HfWTi2Si4 [Pmm2], at 6 GPa
functional: r²SCAN
DOS within ~0.2 eV of E_F: 0.407 states/eV per atom

NiAs-type PtSn
functional: AM05
DOS within ~0.2 eV of E_F: 0.361 states/eV per atom
Fermi velocity averaged over the Fermi surface: 9.863 10⁵ m/s

TiSnTeS3, isolated sheet, on the lattice of ZrSnTeS3
functional: LDA
DOS within ~0.2 eV of E_F: 0.238 states/eV per atom

Hf5Al [P-62m]
functional: OFR2
DOS within ~0.2 eV of E_F: 0.648 states/eV per atom